crystal, space group, system, functional, remark, result
SiGe, Imm2, "under biaxial strain of -1.5% in the (001) plane, other dimensions fixed", DFT-PBE, -, E_strain 5.720 meV/atom; avg. in-plane stress (+ = tension) -2.682 GPa
Y2SSe2, P-6m2, biaxially strained by +1% in the (0001) plane, PET-OMat-S (machine-learned potential), -, E_strain 2.859 meV/atom; avg. in-plane stress (+ = tension) 1.486 GPa
Sr2CaTi2O7, I4mm, biaxially strained by +1.5% in the (100) plane, PET-MAD-S 1.6 (machine-learned potential), -, E_strain 5.458 meV/atom; avg. in-plane stress (+ = tension) 4.492 GPa
Ga5P2As2Sb, I-4m2, biaxially strained by +2.4% in the (001) plane, GFN1-xTB (tight binding), -, E_strain 7.255 meV/atom; avg. in-plane stress (+ = tension) 1.921 GPa
Ge2Si, I-4m2, biaxially strained by -1% in the (110) plane, DFT (LDA), -, E_strain 2.033 meV/atom; avg. in-plane stress (+ = tension) -1.523 GPa
Be2Zn2STe3, Cm, biaxially strained by +2% in the (001) plane, MACE-MPA-0 (machine-learned potential), -, E_strain 5.331 meV/atom; avg. in-plane stress (+ = tension) 1.782 GPa
ZrTiO4 (zirconium titanate), Cmmm, "+3% [001] uniaxial strain, lateral dimensions fixed", MACE-MPA-0 (machine-learned potential), -, E_strain 12.77 meV/atom; uniaxial stress σ (positive in tension) 11.11 GPa
HfZr2S6, P-3m1, biaxially strained by -1.5% in the (0001) plane, DFT (LDA), -, E_strain 7.373 meV/atom; avg. in-plane stress (+ = tension) -4.198 GPa
Mg2CdZnO4, P4mm, +0.8% uniaxial deformation along [110], DFT-PBEsol, -, E_strain 0.313 meV/atom; uniaxial stress σ (positive in tension) 1.276 GPa
NbMnCoAl, F-43m, biaxially strained by -0.5% in the (001) plane, PBEsol0, doubtful: it includes the strain energy of another functional's geometry, E_strain -1.782 meV/atom
KLaTi2O6, Amm2, +1% uniaxial deformation along [001], MACE-MPA-0+D3(BJ) (machine-learned potential), doubtful, E_strain 0.922 meV/atom; uniaxial stress σ (positive in tension) 2.232 GPa
Si7C, P-43m, +1% uniaxial deformation along [001], PET-OMAD-S (machine-learned potential), -, E_strain 0.651 meV/atom; uniaxial stress σ (positive in tension) 1.193 GPa
Na9Sn4, Cmcm, "+1.5% shear, axes [010] and [001]", PET-OMat-S (machine-learned potential), -, E_strain 0.146 meV/atom; stress in shear 0.112 GPa
ZrGeTe4, Cmc2_1, "+0.75% shear, axes [100] and [001]", r2SCAN+D3(BJ), -, E_strain 0.114 meV/atom; stress in shear 0.165 GPa
AgAuF4 (silver tetrafluoroaurate), I4/mcm, biaxially strained by +1% in the (001) plane, DFT-r2SCAN, -, E_strain 0.205 meV/atom; avg. in-plane stress (+ = tension) 0.535 GPa
zinc-blende indium(III) arsenide, -, +1.5% uniaxial deformation along [111], PET-OMat-S (machine-learned potential), -, E_strain 1.693 meV/atom; uniaxial stress σ (positive in tension) 1.242 GPa
Pb2FeTaO6, P4/mmm, "+2.4% biaxial strain in the (001) plane, other dimensions held", DFT-PBEsol, not the ground state; doubtful, E_strain 17.58 meV/atom
HfZrGe2O8, I-4, +2% biaxial strain in the (100) plane, MACE-MPA-0 (machine-learned potential), -, E_strain 9.236 meV/atom; avg. in-plane stress (+ = tension) 6.683 GPa
SnGe, I-4m2, biaxially strained by +1% in the (110) plane, GFN1-xTB (tight binding), -, E_strain 2.425 meV/atom; avg. in-plane stress (+ = tension) 1.776 GPa
HfZr2TiO8, C222, -1.6% uniaxial deformation along [001], PET-OMat-S (machine-learned potential), -, E_strain 1.324 meV/atom; uniaxial stress σ (positive in tension) -1.928 GPa
Co3NiSi4, R3, "under biaxial strain of +3% in the (0001) plane, other dimensions fixed", PET-OMat-S (machine-learned potential), -, E_strain 27.99 meV/atom; avg. in-plane stress (+ = tension) 12.58 GPa
InGa3Al2N6, Pm, +1% uniaxial deformation along [010], DFT-PBEsol, -, E_strain 0.892 meV/atom; uniaxial stress σ (positive in tension) 2.515 GPa
Ta5N6, P6_3/mcm, "+1% [11-20] uniaxial strain, lateral dimensions fixed", PET-OMAD-S (machine-learned potential), -, E_strain 1.642 meV/atom; uniaxial stress σ (positive in tension) 4.828 GPa
Cd3ZnS2Se2, Pm, biaxially strained by -2.4% in the (001) plane, Stillinger-Weber (force field), -, E_strain 12.57 meV/atom; avg. in-plane stress (+ = tension) -3.428 GPa
W2MoS6, -, "ultrathin sheet, +0.5% in-plane biaxial strain", PET-OMat-S+D3(BJ) (machine-learned potential), -, E_strain 0.723 meV/atom; mean in-plane 2D stress (positive = tensile) 0.797 N/m
β-tridymite SiO2, P63/mmc, +2.25% shear strain between [0001] and [1-100], DFT-PBE, -, E_strain 1.226 meV/atom; stress in shear 1.020 GPa
Janus SnSSe, -, +2.4% uniaxial deformation along [11-20], PET-MAD-S 1.6+D3(BJ) (machine-learned potential), -, E_strain 4.058 meV/atom; uniaxial stress σ (positive in tension) 2.151 GPa
CdGa2S4, Fd-3m, -1.2% uniaxial strain along [001], MACE-MPA-0+D3(BJ) (machine-learned potential), -, E_strain 0.291 meV/atom; uniaxial stress σ (positive in tension) -0.398 GPa
Ca5CdO6, Cm, +0.75% uniaxial deformation along [100], DFT-PBEsol, -, E_strain 0.333 meV/atom; uniaxial stress σ (positive in tension) 0.908 GPa
CuPt-ordered InGaSb2, -, -1% uniaxial deformation along [11-20], AM05, doubtful: it includes the strain energy of another functional's geometry, E_strain 1.001 meV/atom
tetragonal magnesium fluoride, -, biaxially strained by +1% in the (001) plane, DFT-PBEsol, -, E_strain 0.856 meV/atom; avg. in-plane stress (+ = tension) 1.810 GPa
Zr2TiTaSi8, P2, "+1.12% shear, axes [100] and [010]", MACE-MPA-0 (machine-learned potential), -, E_strain 0.452 meV/atom; stress in shear 0.848 GPa